Simulation summary

1. Pb2ZrGeO6 [Pmm2, no. 25]: MACE-MPA-0+D3(BJ) (machine-learned potential) (remark: without LO-TO splitting) highest Γ-point phonon frequency 681 1/cm